When lanthanum copper oxytelluride in P4/nmm is calculated with GGA-PBEsol, the volume is 20 Å³ per atom.
When zinc blende ZnS in F-43m (+1% [110] uniaxial strain) is calculated with PET-MAD-S 1.6 (machine-learned potential), the mean lattice thermal conductivity at 300 K is 39.07 W/(m K) and the mean lattice thermal conductivity at 300 K with a single isotope of each element is 44.22 W/(m K). When unstrained ZnS (sphalerite, F-43m) is measured, the thermal conductivity is 26.6 W/(m K) (single crystal, 273 K).
When LaSeBr in P4/nmm is calculated with r²SCAN+D3(BJ), the lowest optical phonon at the zone centre (negative if imaginary) is 61.24 cm⁻¹.
We ran r²SCAN+D4 on Al<sub>4</sub>Ga<sub>3</sub>Ba in P4/mmm and found that its volume is 21 Å³ per atom.
When HgAu<sub>2</sub>Te<sub>2</sub> in Pmmn is calculated with SG4, the volume is 25 Å³ per atom.
When Sn2SiGeO8 in I-4m2 is calculated with r²SCAN, the hole mass (harmonic mean over directions) is 2.740 m_e.
When Ir2PdGa3 in P4/mmm is calculated with SCAN, the density of states within about 0.4 eV of the Fermi level is 0.239 states/eV per atom.
We ran MACE-MPA-0 (machine-learned potential) on CuPtCo in Imm2 (remark: without LO-TO splitting) and found that its highest zone-center phonon is 197 cm⁻¹.
We ran GGA-PBEsol on LaNbS4 in C2/c and found that its formation energy is -1.4 eV per atom.
When ScSi<sub>2</sub>NbO<sub>8</sub> in I-4 is calculated with r²SCAN, the hole mass (harmonic mean over directions) is 1.515 m_e.
We ran GGA-PBEsol on Ge<sub>2</sub>As<sub>2</sub>O in Cmc2<sub>1</sub> (remark: doubtful: two programs disagree under PBEsol) and found that its formation energy is -0.4 eV per atom.
We ran PET-OMat-S (machine-learned potential) on TiSi<sub>3</sub>C<sub>4</sub> in Amm2 (+2% biaxial strain in (001), no Poisson relaxation) and found that its energy relative to the unstrained cell is 11.64 meV/atom and its mean in-plane stress, positive in tension is 7.987 GPa.
When lead metaniobate in C2/m (+3% biaxial strain in (001), no Poisson relaxation) is calculated with r²SCAN, the energy relative to the unstrained cell is 20.89 meV/atom and the mean in-plane stress, positive in tension is 7.082 GPa.
We ran TASK on ferroelectric LiTaO3 in R3c (+1.6% biaxial strain in the (10-10) plane) and found that its computed band gap is 4.8 eV. Experiment gives unstrained LiTaO3 (R3c) a band gap of 4.7 eV.
We ran HISS on Zn<sub>2</sub>NiCo<sub>3</sub>Sc<sub>6</sub> in I4mm (remark: doubtful) and found that its energy of mixing from Sc3Co2Zn and Sc3Ni2Zn in the P4/mmm structure is -26.62 meV/atom.
We ran r²SCAN on BaSrAg2P2 in P-3m1 (-1.2% biaxial strain in the (0001) plane) and found that its lattice constant a is 4.401 Å, its lattice constant c is 8.697 Å, its density is 5.720 g/cm³, its mean distance to the nearest neighbour is 2.806 Å, its shortest distance from Ba to its first shell of neighbours is 3.406 Å and its longest distance from Ba to its first shell of neighbours is 3.428 Å.
When Hf4InGa in C2/m is calculated with r²SCAN (remark: doubtful: it relaxed to a cell whose proportions differ from the given one's by over 8%), the formation energy is -0.3 eV per atom.
When Y2AuZn in P4/mmm is calculated with r²SCAN, the lowest optical phonon at the zone centre (negative if imaginary) is 75.35 cm⁻¹.
We ran HSE on Hg2Zn4S3Se3 in P3m1 (+2% uniaxial strain along [0001], other dimensions held) and found that its mean distance to the nearest neighbour is 2.436 Å, its shortest distance from Zn to its first shell of neighbours is 2.359 Å and its longest distance from Zn to its first shell of neighbours is 2.493 Å.
When Ga<sub>2</sub>Li<sub>2</sub>Se<sub>3</sub>Te in C2 is calculated with PET-OMat-S (machine-learned potential), the formation energy is -0.8 eV per atom.
When Ca4N2ClI in P-6m2 (-3% uniaxial strain along [11-20]) is calculated with PET-OMat-S (machine-learned potential), the volume is 21 Å³ per atom.
We ran optB88-vdW on LaNaOS in P4/nmm and found that its volume is 20 Å³ per atom.
When Al<sub>2</sub>GaNP<sub>2</sub> in P3m1 (biaxially strained by -1% in the (0001) plane) is calculated with r²SCANh, the computed smallest direct gap is 0.953 eV.
When Cs2Ag2HfS4 in C222 is calculated with rev-vdW-DF2, the hole mass (harmonic mean over directions) is 0.939 m_e.
We ran B1WC on magnesium cyanamide in P6<sub>3</sub>/mmc (strained +1.5% in shear between [1-100] and [11-20]) and found that its computed band gap is 4.9 eV.
When CdPdRhSc in F-43m is calculated with HISS, the lowest optical phonon at the zone centre (negative if imaginary) is 139.4 cm⁻¹.
When Al<sub>3</sub>N<sub>2</sub>P in Imm2 is calculated with PET-OMat-S (machine-learned potential), the shear modulus (Hill average) is 82.72 GPa, the Young's modulus (Hill average) is 206.7 GPa, the Poisson's ratio (Hill average) is 0.249, the Vickers hardness (empirical estimate) is 12.49 GPa, the longitudinal speed of sound in a polycrystal is 9.234 km/s and the transverse speed of sound in a polycrystal is 5.337 km/s.
When ReLi<sub>3</sub>O<sub>4</sub> in I-42m (P = 10 GPa) is calculated with SCAN+rVV10, the volume is 9 Å³ per atom.
When HfK<sub>2</sub>Cl<sub>2</sub>I<sub>4</sub> in C2/m is calculated with PBE0, the computed smallest direct gap is 3.903 eV.
When Ca4Mg4SnGe3 in I4mm is calculated with r²SCAN, the computed band gap is 0.3 eV.
We ran PBE0 on Zn<sub>2</sub>Be<sub>3</sub>Se<sub>2</sub>Te<sub>3</sub> in R3m and found that its computed smallest direct gap is 2.710 eV.
We ran DFT-LDA on Al<sub>2</sub>TiSr<sub>3</sub>O<sub>9</sub> in P-3m1 and found that its density of states within about 0.4 eV of the Fermi level is 0.559 states/eV per atom.